DFT results

formula, symmetry, system, theory, remark, result
GaAlBAs3, Imm2, "(100) surface, 7.5 Å film", vdW-DF3-opt2, -, electron affinity 4.72 eV
Sc2Sn3Bi, I41/amd, "neutral Bi-on-Sc antisite, 24-atom cell, from the pure elements", HSE06, doubtful: it includes the strain energy of another functional's geometry, defect formation energy 2.74 eV
KNaAg2I4, I222, -, PET-OMAD-S+D3(BJ) (machine-learned potential), -, volume 32.5 Å³/atom
U3FePt2Ga3, P-6, -, r²SCAN, doubtful, density of states within about 0.4 eV of the Fermi level 0.988 states/eV per atom; spin polarisation near the Fermi level 52.59 %; largest spin moment on one atom 2.320 μB; energy of mixing from UPtGa and UFeGa in the P-62m structure -16.02 meV/atom
Sc3InAl2N6, Pm, "Ti substituting for Sc (site 2 of 3), 1 in 6", MACE-MPA-0 (machine-learned potential), -, substitution energy 0.72 eV
PtAl3, Pnma, "(100) surface, 3.4 Å film", MACE-MPA-0 (machine-learned potential), -, surface energy 1.06 J/m2
intermetallic Ti5IrGa2, I4/mmm, "Al on the Ga site, 25% Al", r²SCAN, -, lattice constant a 4.539 Å; lattice constant c 12.07 Å; mean distance from the doped site to its 14 nearest neighbours 2.920 Å; change in volume per atom 0.451 %
BaSrCdAs2 (barium strontium cadmium arsenide), Cmc2_1, "(100) facet, 6.7 Å film", r²SCAN, -, surface energy 0.87 J/m2
As2Hf5P2Zr, Amm2, -, PET-OMat-S (machine-learned potential), doubtful: it relaxed to a cell whose proportions differ from the given one's by over 8%, volume 19.7 Å³/atom
intermetallic TaNbCrFe, P4mm, "(110) facet, 6.5 Å film", HSE06, -, calculated band gap 0.00 eV
diyttrium carbide electride, -, "(11-20) facet, 5.3 Å film", r²SCAN, -, density of states within about 0.2 eV of the Fermi level 0.924 states/eV per atom
GeO8SnZn4, C2/m, -, DD-RSH-CAM, -, calculated widest gap near the Fermi level 4.663 eV; calculated gap between filled and empty levels 4.663 eV
Ru7CuAl6, P4/mmm, "Ge substituting for Al (site 2 of 3), 16.7% Ge", HSEsol, -, density of states within about 0.4 eV of the Fermi level 0.587 states/eV per atom
Bi2Po2S, R-3m, "2D sheet, 2 layers", r2SCAN+rVV10, -, ionization energy 4.95 eV
intermetallic YZrZn, Cmcm, "neutral Zn-site vacancy, 36-atom cell", r²SCAN, -, mean outward shift of the defect site's first shell of neighbours 0.001 Å; largest shift of a host atom 0.148 Å
SnSi2 (tin silicide), Pm, -, SCAN, -, calculated widest gap near the Fermi level 0.458 eV; calculated gap between filled and empty levels 0.458 eV